DFT results

When few-layer MoSe2 (4 layers, stacking order AbA CaC AcA CbC) (stacking written from the bottom layer up, anion sites capitalized) is calculated with HSE06-D3(BJ) on r2SCAN+rVV10 geometries (remark: not checked against measurements), the electrostatic potential difference (vacuum above minus vacuum below) is 0.0 mV and the vertical 2D polarization (up is positive) is 0.000 pC/m.
We ran B2GP-PLYP-D3(BJ)//ωB97X-D3(BJ) on the gas-phase ion-pair formation e⁻ + Cu(NHMe) → Cu⁻ + NHMe⁺ (rearranged) + e⁻ (remark: not checked against measurements) and found that its thermodynamic energy threshold E_thr at 0 K is 7.07 eV.